Simulation summary

Formula; Symmetry; Method; Computed bandgap [eV]
IrSnTe4; P2/m; OFR2; 0.00
Cd3PbTe4; P-43m; WC; 0.46